Calculated properties

Formula	Space group	System	Functional	Result
In$_{5}$Te$_{6}$	C2/m, #12	biaxially strained by -3% in the (010) plane	HSE06	density of states within about 0.4 eV of the Fermi energy 0.257 states/eV per atom; elastic strain energy 11.74 meV/atom; ⟨σ$_{∥}$⟩ (tension positive) -2.078 GPa
PbGe$_{8}$C$_{7}$	P3m1, #156	-	LDA	density of states within about 0.4 eV of the Fermi energy 0.215 states/eV per atom
MnFe$_{8}$Pd$_{3}$	Pmmm, #47	-	MS1	density of states within about 0.4 eV of the Fermi energy 0.668 states/eV per atom; spin polarization near E$_{F}$ -55.14 %; largest local spin magnetic moment μ$_{spin}$ 3.766 μ_B
BaMg$_{6}$Ag$_{4}$	P$\bar{6}$m2, #187	+6.75% shear, axes [11$\bar{2}$0] and [0001]	r2SCAN+D4	density of states within about 0.4 eV of the Fermi energy 0.503 states/eV per atom
Zr$_{2}$MnS$_{4}$	Fd$\bar{3}$m, #227	nonmagnetic calculation	SCAN+rVV10	density of states within about 0.4 eV of the Fermi energy 0.821 states/eV per atom
Ti$_{4}$CoAu$_{8}$Al$_{3}$	P4/mmm, #123	at 8 gigapascals	r2SCAN+rVV10	density of states within about 0.4 eV of the Fermi energy 0.573 states/eV per atom; spin polarization near E$_{F}$ -1.82 %; largest local spin magnetic moment μ$_{spin}$ 1.991 μ_B
AlB2-type VB$_{2}$	-	-	SOGGA11	density of states within about 0.4 eV of the Fermi energy 0.496 states/eV per atom
NbW3Se7Te	P3m1	+3% uniaxial strain along [1-100], other dimensions held	HSE12	density of states within about 0.4 eV of the Fermi energy 0.169 states/eV per atom
Fe$_{8}$Co$_{4}$GaGe$_{3}$	P$\bar{4}$3m, #215	-	HISS	density of states within about 0.4 eV of the Fermi energy 0.301 states/eV per atom; spin polarization near E$_{F}$ -34.21 %; largest local spin magnetic moment μ$_{spin}$ 3.236 μ_B
W$_{2}$CoIr	Pmma, #51	(010) biaxial strain, ε$_{∥}$ = -2.25%, ε$_{⊥}$ = 0	r2SCAN	density of states within about 0.4 eV of the Fermi energy 0.698 states/eV per atom; elastic strain energy 36.89 meV/atom; ⟨σ$_{∥}$⟩ (tension positive) -19.54 GPa
NbW$_{2}$Mo$_{8}$	C2/m, #12	-	r2SCAN+SOC	density of states within about 0.4 eV of the Fermi energy 0.505 states/eV per atom
PtNiAl$_{2}$	Pm$\bar{3}$m, #221	-	revTPSS	density of states within about 0.4 eV of the Fermi energy 0.418 states/eV per atom
Au$_{3}$AgIn$_{3}$Sb$_{2}$	C222$_{1}$, #20	-	LDA	density of states within about 0.4 eV of the Fermi energy 0.358 states/eV per atom
Fe$_{14}$AlSi	Cmmm, #65	-	GAM	density of states within about 0.4 eV of the Fermi energy 0.706 states/eV per atom; spin polarization near E$_{F}$ -43.72 %; largest local spin magnetic moment μ$_{spin}$ 2.594 μ_B
TaWMo$_{2}$S$_{8}$	Cm, #8	-	LDA	density of states within about 0.4 eV of the Fermi energy 0.271 states/eV per atom
Ta$_{4}$ReTe$_{10}$	Cm, #8	(001) biaxial strain, ε$_{∥}$ = +2%, ε$_{⊥}$ = 0	optPBE-vdW	density of states within about 0.4 eV of the Fermi energy 0.539 states/eV per atom
V₂W₂S₅Te₃	P3m1	on the lattice of W2Mo2S5Te3	rev-vdW-DF2	density of states within about 0.4 eV of the Fermi energy 0.363 states/eV per atom; spin polarization near E$_{F}$ -21.38 %; largest local spin magnetic moment μ$_{spin}$ 0.674 μ_B
SrCd$_{6}$ZnAg$_{3}$	Amm2, #38	at 2 gigapascals	HSEsol+SOC	density of states within about 0.4 eV of the Fermi energy 0.349 states/eV per atom
HfZr$_{2}$CrC$_{4}$	P1, #1	Cm configuration	HSE06	density of states within about 0.4 eV of the Fermi energy 0.191 states/eV per atom; spin polarization near E$_{F}$ 52.05 %; largest local spin magnetic moment μ$_{spin}$ 2.467 μ_B
CoP$_{2}$	Pa$\bar{3}$, #205	-	PBEsol	density of states within about 0.4 eV of the Fermi energy 0.750 states/eV per atom
Bi$_{2}$Sn$_{3}$Sb$_{6}$	R3m, #160	at 2 gigapascals	vdW-DF3-opt1	density of states within about 0.4 eV of the Fermi energy 0.402 states/eV per atom
MgTaPtAu	P4/mmm, #123	-	r2SCAN	density of states within about 0.4 eV of the Fermi energy 0.561 states/eV per atom
FeCoPd$_{4}$Pt$_{10}$	C2/m, #12	-	HSE06	density of states within about 0.4 eV of the Fermi energy 0.557 states/eV per atom; spin polarization near E$_{F}$ -12.86 %; largest local spin magnetic moment μ$_{spin}$ 3.744 μ_B
ordered Hf$_{0.5}$Zr$_{0.5}$Nb$_{2}$MoC$_{3}$	Pm, #6	-	r2SCAN	density of states within about 0.4 eV of the Fermi energy 0.375 states/eV per atom
Ti$_{5}$Al$_{3}$	I4/mcm, #140	lattice parameters set to Zr$_{5}$Al$_{3}$ values	r2SCAN	density of states within about 0.4 eV of the Fermi energy 0.853 states/eV per atom; spin polarization near E$_{F}$ 4.51 %; largest local spin magnetic moment μ$_{spin}$ 0.693 μ_B
Mn$_{2}$IrCo$_{2}$NiAl$_{2}$	Imma, #74	-	PBEsol	density of states within about 0.4 eV of the Fermi energy 0.513 states/eV per atom; spin polarization near E$_{F}$ 28.13 %; largest local spin magnetic moment μ$_{spin}$ 3.071 μ_B
TiWS$_{2}$Se$_{2}$	P$\bar{3}$m1, #164	(0001) biaxial strain, ε$_{∥}$ = +1%, ε$_{⊥}$ = 0	OFR2	density of states within about 0.4 eV of the Fermi energy 0.271 states/eV per atom
Sc$_{3}$Hf$_{2}$TaCo$_{6}$	Cmmm, #65	-	PBEsol	density of states within about 0.4 eV of the Fermi energy 0.823 states/eV per atom; spin polarization near E$_{F}$ 2.88 %; G$_{Hill}$ 58.24 GPa; modulus of elasticity (Hill average) 153.6 GPa; largest local spin magnetic moment μ$_{spin}$ 0.649 μ_B; VRH Poisson's ratio 0.319
Mg$_{2}$NCl	P$\bar{6}$m2, #187	-	PBEsol	density of states within about 0.4 eV of the Fermi energy 0.667 states/eV per atom
Y$_{3}$Ni$_{3}$Zn$_{2}$N$_{2}$	R$\bar{3}$m, #166	-	r2SCAN	density of states within about 0.4 eV of the Fermi energy 0.413 states/eV per atom
BaCa$_{2}$Ag$_{3}$O$_{6}$	C2/m, #12	-	HISS+SOC	density of states within about 0.4 eV of the Fermi energy 0.121 states/eV per atom
Si$_{5}$Ge$_{6}$C	Pm, #6	at 6 gigapascals	r2SCAN	density of states within about 0.4 eV of the Fermi energy 0.053 states/eV per atom